First-principles data

TASK predicts that an O vacancy near the interface of amorphous ZrO2 on amorphous Al2O3 (2.0 Å into the amorphous ZrO2 from interface 1, at a site bonded to 3 Zr) (remark: one site in one model; shallow levels aren't counted; the defect moves or rebonds away from this site; a lower structure may be missing) has an equilibrium charge state for E$_{F}$ = E$_{VBM}$ of a-ZrO$_{2}$ of 2 e and a stable charge q with the Fermi energy at the amorphous ZrO$_{2}$ conduction-band edge of -2 e.

HSE06 predicts that $\mathrm{Hf_{Al}}$ in ordered AlSb$_{0.75}$As$_{0.25}$ (space group P$\bar{4}$3m, #215) (atomically ordered alloy) (remark: a further charge may be stable; this method missed its lab check) has an upper limit of the stable charge-state range of 1 e and a minimum stable charge state of 0.00 e.

r2SCAN+rVV10 predicts that aniline adsorbed on bare diamond(100), with symmetric dimers (2×1) (not dissociated, surface concentration 0.99E14 cm-2) (remark: this method missed its lab check) has an adsorption energy, negative when adsorption is favourable of -5.86 eV.

r2SCAN+rVV10 gives SiH2(NHtBu)2 adsorbed on bare Pd(111) (coverage 0.61 per nm², reacted: split into SiC8H20N2 (on Pd) and 2 × H (on Pd), 2 Si-H bonds opened) a shortest bond length between an Si atom of the adsorbate and an Pd atom of the surface of 2.27 angstrom, a shortest bond length between an N atom of the adsorbate and an Pd atom of the surface of 2.25 angstrom and a shortest bond length between an H atom of the adsorbate and an Pd atom of the surface of 1.76 angstrom.

r2SCAN ΔSCF gives the $\mathrm{Be_{Ga}}$–$\mathrm{Ge_{Ga}}$ center in β-Ga$_{2}$O$_{3}$ (space group C2/m, #12) (charge 0, on the Ga site with 4 O at 1.84 to 1.87 Å, atom: Be with 4 O at 1.64 to 1.78 Å, part of the defect) (remark: such values missed their lab check, which had only other elements) a Be 1s binding energy minus that of beryllium substituting for gallium in charge state -1 of 0.57 eV.

LAK with a full core hole on r2SCAN geometries predicts that an O atom (neighbours Ga at 1.79 Å (which has 4 O), Zn at 1.93 Å (4 O), Zn at 1.97 Å (4 O)) in amorphous GaZnO_x (Ga/Zn = 1/2) (defect-free, melt-quenched sample 3, broadened by 1 eV, energy scale aligned to the experimental peak of ZnO) (remark: not checked against measurements; a learned potential made the glass) has a cross-section at the top of the only O K-edge NEXAFS peak of 1.06 Mb.

r2SCAN predicts that antimony on the arsenic site at the undissociated screw dislocation in GaAs (space group F$\bar{4}$3m, #216) (Burgers vector 1/2⟨110⟩, line along ⟨110⟩, core structure: glide set, reconstructed with a double period, one defect per 16.0 Å of line) (remark: this method missed its lab check in Si) has a defect–dislocation binding energy at E$_{F}$ = E$_{V}$ + 0.14 eV, positive for attraction of 0.35 eV and a defect–dislocation binding energy at E$_{F}$ = E$_{V}$ + 0.79 eV, positive for attraction of 0.35 eV.

r2SCAN+rVV10 predicts that Mn_2 cluster on TiN(111) with F at 100% of the next-layer N sites (lowest-lying isomer found, unreacted with the support) (remark: this method missed its lab check; an idealized termination) has an energy gain per atom on clustering of isolated adatoms (positive if clustering is favorable) of 0.65 eV, an adatom detachment energy (one atom, final state an isolated adatom) of 1.31 eV and a per-atom atomization energy of the supported cluster, to free atoms and the bare surface of 0.80 eV.

HSE06-D3(BJ)//r2SCAN+rVV10 gives the reaction O-Ga(NMe2)2* + H2O → O-Ga(NMe2)(OH)* + HNMe2 (co-reactant's ligand exchange; following O-H* + Ga(NMe2)3 → O-Ga(NMe2)2* + HNMe2; the grafted Ga is bonded to two O of the surface) on hydroxylated bixbyite In$_{2}$O$_{3}$(111) surface with a bridging OH density of 3.4 nm⁻² (A = 1.78 nm² per surface cell) (remark: r2SCAN+rVV10 missed its lab check on barriers; a higher saddle may lie on the way; the barrier may be largely the molecule's release from another site) a transition-state energy relative to the adsorbed state of 1.57 eV, an E$_{TS}$ relative to separated reactants of 0.40 eV and a reverse barrier from the adsorbed products of 1.35 eV.

HSE06 on r2SCAN geometries gives a Ga atom (bonded to 4 O at 1.81 to 1.86 Å) (the highest in coupling of 3 such) in amorphous InGaO_x (In/Ga = 3/1) (non-defective cell, melt-quench realization 7) (remark: such values missed their lab check; a learned potential made the glass) a ⁷¹Ga QCC (C_Q) of 12.7 MHz.

ωB97M-V//ωB97X-D3(BJ) gives the gas-phase oxidative addition Rh(EtCp) + H2O → RhH(EtCp)(OH) (remark: this method missed its lab check on transition metals' reaction enthalpies) a H(products) − H(reactants) at 298 K of -99.2 kJ mol⁻¹, a Gibbs free energy of reaction at 100 °C and 1 bar of -36.3 kJ mol⁻¹, a Gibbs free energy of reaction at 200 °C and 1 bar of -19.2 kJ mol⁻¹, a Gibbs free energy of reaction at 300 °C and 1 bar of -2.2 kJ mol⁻¹ and a Gibbs free energy of reaction at 400 °C and 1 bar of 14.7 kJ mol⁻¹.

HSE06 gives interstitial Si in diamond cubic Si (space group Fd-3m) (net spin 1 μB at charge +1 and 0 μB at charge 0, in a metastable form at charge +1) (remark: one charge is never the lowest (negative U); one vibration describes it poorly; from an extrapolated curve; such barriers missed their lab check, and real ones can be far lower) a classical barrier for electron capture at charge state +1 (configuration-coordinate diagram) of 0.13 eV and an E$_{b}$,p (classical, CC diagram, q = 0 before capture) of 0.00 eV.